DFT results

1. AlInSrSe₄ (space group P4/nbm): r2SCAN+rVV10 ΔHf -1.3 eV per atom
2. ordered ZnSe₀.₅S₀.₅ (space group P-4m2): HSE06+D3 theoretical minimum direct band gap 2.85 eV, theoretical E_gap with SO coupling 2.75 eV, calculated density 4.86 g/cm³, energy above the convex hull of competing phases 10 meV atom⁻¹
3. platinum digermanide (space group Pnnm), (0 1 0) face: r²SCAN γ_surf 1.2 J m-2
4. chalcopyrite cadmium germanium diphosphide (space group I-42d): DD-RSH-CAM with spin-orbit coupling theoretical band-gap energy 1.8 eV; vs experiment: band gap 1.72 eV (chalcopyrite, 300 K, direct, undoped)
5. Mo₂Ta (space group I4/mmm), (1 1 0) face: r²SCAN γ_surf 3.1 J m-2
6. YSc2Mg2 (space group Cmcm), (061) surface: PBEsol γ_surf 1.1 J m-2
7. calcium metavanadate (space group C2/m): G₀W₀@r2SCAN theoretical Eg^dir (G0W0+SOC) 5.20 eV, theoretical offset of the smallest direct gap above the band gap in G0W0 with SOC 0.06 eV
8. Zr₂ScN₃ (space group Immm), (1 0 3) face: r2SCAN+rVV10 electron work function 2.1 eV